Compound & Space group & Case & Functional & Calculated energy gap [eV] \\
\hline
vanadium iron carbide (V2FeC2) & Cmc2_1, #36 & - & MS-B86bl & 0.00 \\
strontium calcium oxide (Sr5CaO6) & C2/m, #12 & biaxially strained by -1% in the (010) plane & PBEsol & 3.13 \\
HfPtS3Te & P3m1, #156 & +1.5% axial strain in the [0001] direction & TPSS & 0.31 \\
C4H8N10O8 & P-1, #2 & biaxially strained by +3% in the (001) plane & DD-r²SCANH & 5.43 \\